Simulation summary

Q: What does r²SCAN give for layered NbLiO$_{2}$ (-2% biaxial strain in the (10-10) plane) (remark: without LO-TO splitting)?
A: The highest zone-center phonon is 733 cm⁻¹.

Task: estimate the HSEsol result for cubic RhLi$_{2}$Sb (F$\bar{4}$3m, No. 216).
Answer: calculated band gap 0.00 eV

Q: What does TM give for Ba2PtSe (P4/mmm)?
A: The volume is 34.0 Å³ per atom.

Q: What does HSE give for tetragonal Co$_{2}$LaBGe (I4mm, No. 107) (remark: doubtful: it includes the strain energy of another functional's geometry)?
A: The formation energy is -0.27 eV per atom.